According to r²SCAN, HfTe [P-6m2] has an electronic DOS in a window of about ±0.2 eV centered on the Fermi energy of 0.114 states/eV per atom.
According to LAK, GaAlTe2 [I4/mcm] has a calculated lowest direct bandgap of 0.887 eV.
According to PBEsol, SrSbAsO6 [P-31m] has a volume of 13.6 Å^3/atom.
According to HSE06, MgCdS2 [P3m1] (-1% biaxial strain in the (10-10) plane) has a lattice parameter c of 6.559 angstrom, a theoretical density of 3.494 g cm⁻³, a mean nearest-neighbour distance of 2.470 angstrom, a minimum first-shell coordination distance d_min of Mg of 2.445 angstrom, a d_max from Mg to its first coordination shell of 2.474 angstrom and a relative change in the (10-10) interplanar spacing of 1.054 %.
At the r²SCAN level, MgZnTiO4 [Cm] shows a formation enthalpy of -2.71 eV per atom.
According to LAK, rhombohedral lanthanum aluminum oxide (+3.6% shear strain between [1-100] and [11-20]) has a conduction-band effective mass of 0.66 m_0.
At the rev-vdW-DF2 level, TiSeSN₃Cl₂ [P-1] shows a volume of 19.4 Å^3/atom.
At the TM level, NiCu₅ [P4/mmm] shows an electronic DOS in a window of about ±0.2 eV centered on the Fermi energy of 0.458 states/eV per atom.